First-principles data

PBE+D4 predicts that Cd6S3Se2Te [Cm] has an electron band mass of 0.08 m0.
vdW-DF2 gives a 2D slab of tin dioxide (uniaxial ΔL/L0 = +2% along the in-plane direction orthogonal to a shortest lattice vector) an electron band mass of 0.35 m0.
DFT (r2SCAN) gives rutile germanium dioxide [P4₂/mnm, No. 136] (at p = 6 GPa) an electron band mass of 0.27 m0.
DFT (PBEsol) predicts that O₉Sn₂Sr₃Zr [Pmm2, No. 25] has an electron band mass of 0.28 m0.
WC predicts that c-hafnium oxide (at p = 3 GPa) has an electron band mass of 0.78 m0.
DFT (r2SCAN) predicts that lead scandium tantalate [Amm2, No. 38] (remark: doubtful) has an electron band mass of 0.36 m0.
DFT (r2SCAN) predicts that TaNb2AsO10 [Pm] (at 16 GPa) has an electron band mass of 0.73 m0.
RPBE gives ordered Ba₀.₅Sr₀.₅Hf₀.₅Zr₀.₅O₃ [P2/m, No. 10] (at p = 4 GPa) (remark: doubtful: the result may have an error that comes from the set-up or the analysis) an electron band mass of 0.51 m0.
DFT (PBE) gives AsGa2BN4 [Pm] an electron band mass of 0.43 m0.
DFT (PBE) predicts that Cs₄Cu₆Te₅ [P31m, No. 157] (biaxially strained by +0.8% in the (112̄0) plane) has an electron band mass of 0.51 m0.
DFT (PBEsol) predicts that ordered Ga₀.₂₅Al₀.₇₅N [Cm, No. 8] (biaxially strained by +0.5% in the (001) plane) has an electron band mass of 0.27 m0.
DFT (PBE) gives B₆Ba₂MgO₁₂ [R3̄, No. 148] (at p = 3 GPa) an electron band mass of 0.53 m0.
DFT (PBEsol) predicts that ordered Sn₀.₅Si₀.₅O₂ [Cmmm, No. 65] (biaxially strained by +1.5% in the (010) plane) has an electron band mass of 0.24 m0.
rev-vdW-DF2 gives a 2D slab of Bi₂GeTe₄ an electron band mass of 0.11 m0.
SCAN predicts that Mg₂PbSeTe₂ [Imm2, No. 44] (+1% [010] uniaxial strain) has an electron band mass of 0.56 m0.
TPSS predicts that Au₇InO₄ [C2/m, No. 12] (biaxially strained by +3% in the (100) plane) (remark: doubtful) has an electron band mass of 0.38 m0.
revPBE predicts that ordered In₀.₅Ga₀.₂₅Al₀.₂₅N [Cm, No. 8] has an electron band mass of 0.11 m0.
r²SCAN+D3(BJ) predicts that lanthanum yttrium oxide [P3̄m1, No. 164] has an electron band mass of 1.03 m0.
TASK gives ordered W₀.₅Mo₀.₅Se₂ [P6̄m2, No. 187] (biaxially strained by -1.6% in the (0001) plane) an electron band mass of 0.47 m0.
DFT (PBE) gives AlBGaN₃ [P3m1, No. 156] an electron band mass of 0.41 m0.
DFT (PBE) predicts that TaVO5 [P2/m] (+3% biaxial strain in the (001) plane, other dimensions held) (remark: doubtful) has an electron band mass of 1.32 m0.
mBJ gives AlBN₂ [P3m1, No. 156] (at p = 16 GPa) (remark: doubtful) an electron band mass of 0.53 m0.
GFN1-xTB (tight binding) gives ordered Zr₀.₂₅Ti₀.₇₅O₂ [P2/m, No. 10] an electron band mass of 1.59 m0.
DFT (PBE) predicts that a 2D slab of SbScSe₂Te has an electron band mass of 0.17 m0.
In the lab, KBr (Fm-3m) shows an electron mass of 0.7 m_e (polaron mass, low temperature, cyclotron resonance). DFT (r2SCAN) predicts that rock salt potassium bromide [Fm3̄m, No. 225] has an electron band mass of 0.39 m0.
Measurements on SiO2 (amorphous) find an electron mass of 0.5 m_e (film, tunnelling effective mass, thermally grown thin oxide, Fowler-Nordheim tunnelling). DFT (PBE) gives high quartz (silica) (+1.5% [11̄00] uniaxial strain) an electron band mass of 0.52 m0.
DFT-LDA predicts that GeO₇Sc₂Sn [Cm, No. 8] has an electron band mass of 0.51 m0.
GLLB-SC gives ordered K₀.₅Cs₀.₅Cl₀.₅I₀.₅ [P4/mmm, No. 123] (at p = 1 GPa) an electron band mass of 0.57 m0.
rev-vdW-DF2 gives ordered W₀.₂₅Mo₀.₇₅Te₂ [Imm2, No. 44] (remark: doubtful) an electron band mass of 0.48 m0.
DFT (PBEsol) gives a 2D slab of ordered W₀.₅Mo₀.₅S₂ (uniaxially strained in-plane by +1.5%, normal to a shortest lattice vector, remaining dimensions unchanged) an electron band mass of 0.38 m0.
DFT (r2SCAN) predicts that MgZnO2 [P-4m2] (-2.4% biaxial strain in the (110) plane) has an electron band mass of 0.30 m0.
DFT (PBEsol) gives AgCr₂K₃O₈ [P3̄m1, No. 164] an electron band mass of 2.48 m0.